Computed values

compound  symmetry  method  remark  energy of mixing from Cs2Bi2O5 and K2Bi2O5 in the P1 structure [meV/atom]
Bi$_2$CsKO$_5$  P1, #1  DFT (PBEsol)  doubtful: the cell and its end members may not have kept one structure  12.34